DFT results

[finite-field PBEsol] amorphous SiO2 slab bearing 4.1 OH per square nanometer of surface, those unreacted O-H bonds that were held in place (2 per cell) around the step O-H* + SiMe3(OEt) → O-SiMe2(OEt)* + CH4, simulation cell of 1.5 nm² (remark: not checked against measurements; one small patch, and a learned potential made the glass; the product may have lower forms; each bond is taken as a local mode): sum of the infrared intensities of their stretching vibrations after the step, for light polarized along the surface normal = 13 km/mol